DFT results

rhombohedral ordered Hf<sub>0.75</sub>Ti<sub>0.25</sub>S<sub>2</sub> (space group R-3m), lanthanum-on-hafnium substitution, 1/12 substitution; r2SCAN+D3(BJ); lattice constant a: 7.238 Å; unit cell dimension c: 17.77 Å; average of the 6 shortest interatomic distances from the doping site: 2.789 Å; change in cell volume per atom: 1.440 %
orthorhombic ordered W<sub>0.25</sub>Mo<sub>0.75</sub>SSe (space group Imm2), arsenic-on-sulfur substitution (next to 2 Mo and 1 W), 25% As-doped; r2SCAN+rVV10; lattice constant a: 3.258 Å; cell parameter along the b axis: 25.56 Å; unit cell dimension c: 5.633 Å; average of the 3 shortest interatomic distances from the doping site: 2.546 Å; change in cell volume per atom: 0.302 %
SrMgSi (space group Pnma), La substituting for Sr, 1 in 16; r2SCAN meta-GGA; lattice constant a: 7.780 Å; cell parameter along the b axis: 4.588 Å; unit cell dimension c: 8.520 Å; average of the 16 shortest interatomic distances from the doping site: 3.572 Å; change in cell volume per atom: -0.128 %
beta-GaSe, chromium-on-gallium substitution, 1/16 substitution; r2SCAN+D3(BJ); lattice constant a: 3.768 Å; unit cell dimension c: 15.98 Å; average of the 4 shortest interatomic distances from the doping site: 2.447 Å; change in cell volume per atom: -0.167 %
orthorhombic YScInN<sub>3</sub> (space group Imm2), oxygen-on-nitrogen substitution (site 2 of 3), 1/15 substitution; DFT (PBEsol); lattice constant a: 3.299 Å; cell parameter along the b axis: 4.690 Å; unit cell dimension c: 9.856 Å; average of the 6 shortest interatomic distances from the doping site: 2.388 Å; change in cell volume per atom: -0.080 %
triclinic LiO<sub>8</sub> (space group P-1); r2SCAN+D3(BJ); lattice constant a: 4.066 Å; cell parameter along the b axis: 4.918 Å; unit cell dimension c: 4.932 Å
hexagonal Pd<sub>6</sub>InSb (space group P-6m2), lead-on-indium substitution, 1/6 substitution; r2SCAN meta-GGA; lattice constant a: 5.684 Å; unit cell dimension c: 4.613 Å; average of the 12 shortest interatomic distances from the doping site: 2.864 Å; change in cell volume per atom: 0.515 %
orthorhombic Ba<sub>4</sub>P<sub>2</sub>O (space group Cmce); HSE06 hybrid DFT; lattice constant a: 7.155 Å; cell parameter along the b axis: 16.60 Å; unit cell dimension c: 7.471 Å; density: 4.695 g/cm^3; ⟨d<sub>NN</sub>⟩: 2.875 Å; closest atom–atom distance: 2.603 Å